AuGa, thin film exposing the (10-10) face, thickness ~10 Å, Si replacing the outermost Ga atoms by HSEsol+SOC (remark: doubtful) => density of states within about 0.2 eV of the Fermi level 0.285 states/eV per atom
tetragonal ordered Cs₁.₅K₀.₅S (#115), substitutional Bi on the S site, sublattice concentration 1/8 by DFT-HSE06 => substitution energy 2.83 eV
tetragonal Pb₄SnTe₅ (#139), (100) slab, 9.1 Å thick by HSEsol (remark: doubtful: it includes the strain energy of another functional's geometry) => surface energy 0.30 J/m2
tetragonal UIrSi₃ (#107), neutral U vacancy, 25-atom simulation cell by optB86b-vdW => density of states within about 0.4 eV of the Fermi level 1.143 states/eV per atom, spin polarisation near the Fermi level 63.77 %, net spin moment of the cell 7.706 μB, largest spin moment on one atom 1.833 μB
hexagonal ordered TiW₀.₅Mo₀.₅Te₄ (#187), neutral Te vacancy (site 1 of 4), 48-atom cell, μ_i = μ_i(pure element) by r2SCAN+rVV10 => formation energy 1.22 eV
monoclinic In₂NP (#8), neutral P vacancy (site 2 of 3), 36-atom cell, μ_i = μ_i(pure element) by MACE-MPA-0 (machine-learned potential) => formation energy 1.02 eV
monoclinic Ba₃Cu₂Si₄ (#12) by DFT-r2SCAN => density of states within about 0.2 eV of the Fermi level 0.569 states/eV per atom
δ-Pd₂Al₃ (#164), (10-10) slab, 10.9 Å thick by DFT-r2SCAN => mean distance to the nearest neighbour 2.502 Å, distance between the film's outermost nuclei 9.570 Å, shortest distance between two atoms 2.445 Å
BaAgIn6 (P4/mmm) by DFT-r2SCAN => lattice constant a 5.001 Å, lattice constant c 8.903 Å
tetragonal Ti₂PdIn (#123), neutral C interstitial, 32-atom cell, μ_i = μ_i(pure element) by PET-OMAD-S (machine-learned potential) => formation energy -1.11 eV
triclinic InGa₄AlAs₃N₃ (#1) by PET-MAD-S 1.6 (machine-learned potential) => shear modulus (Hill average) 56.15 GPa, Young's modulus (Hill average) 143.1 GPa, highest zone-centre vibration of the computed cell 683.6 cm⁻¹, energy of mixing from InGa4AlN6 and InGa4AlAs6 in the P3 structure 223.2 meV/atom, Poisson's ratio (Hill average) 0.274, Vickers hardness (empirical estimate) 8.478 GPa
monoclinic Y₃Cu₄Si₂ (#12) by r2SCAN+SOC => density of states within about 0.2 eV of the Fermi level 0.382 states/eV per atom
tetragonal BaLaCuO₄ (#107), substitutional Cd on the Cu site, sublattice concentration 1/5 by AM05 (remark: doubtful: the average over energy may be far from the value at the Fermi level itself, and can even change the other way) => density of states within about 0.4 eV of the Fermi level 0.310 states/eV per atom
GaO (P41212), (001) surface, 11.2 Å film by DFT-r2SCAN => computed band gap 0.00 eV
monoclinic KAgInCl₆ (#5), (100) slab, 13.8 Å thick by TM (remark: doubtful: it includes the strain energy of another functional's geometry) => surface energy 0.18 J/m2
Si3CGe2 (C2221), neutral C-on-Si antisite (next to 1 C), 24-atom cell, from the pure elements by vdW-DF3-opt2 (remark: doubtful: it includes the strain energy of another functional's geometry) => formation energy 2.41 eV
In3Ga3SeTe5 (Cm), sheet, 2 layers by r2SCAN+D3(BJ) (remark: doubtful) => electron affinity 3.65 eV
monoclinic RhIr₂Te₆ (#12) by DFT (LDA) => density of states within about 0.4 eV of the Fermi level 0.310 states/eV per atom
monoclinic GeBiGaTe₄ (#12) by r2SCAN+rVV10 => lattice constant a 27.57 Å, lattice constant b 4.190 Å, lattice constant c 7.290 Å, density 6.828 g/cm³, mean distance to the nearest neighbour 2.864 Å, β of the conventional cell 95.54 °
monoclinic Cd₃Hg₂Zn₂S₇ (#8), substitutional Bi on the Hg site (site 1 of 2), sublattice concentration 1/6 by DFT-r2SCAN => substitution energy 1.16 eV
La4Au6CuAgAl8 (I-42m) by DFT-HSE06 => formation energy -0.74 eV/atom
orthorhombic LaZn₂Ga (#51) by BEEF-vdW => density of states within about 0.4 eV of the Fermi level 0.466 states/eV per atom
monoclinic Mg₄Mn₃CdS₄Te₄ (#8) by SevenNet-0 (machine-learned potential) => transverse speed of sound in a polycrystal 1.735 km/s, elastic Debye temperature 192.3 K
KNaCa2Br6 (R3) by DFT-PBEsol => bulk modulus 22 GPa